Within r2SCAN, the (10-11) face of Ir4InBi3O14 (space group R-3m) is found to have a surface formation energy of 1.25 J m⁻².